Simulation summary

Li₄SO (P4/mmm, no. 123) / PET-OMAD-S (machine-learned potential) (remark: doubtful: the cell and its end members may not have kept one structure) / energy of mixing from Li2O and Li2S in the Fm-3m structure: 119.4 meV/atom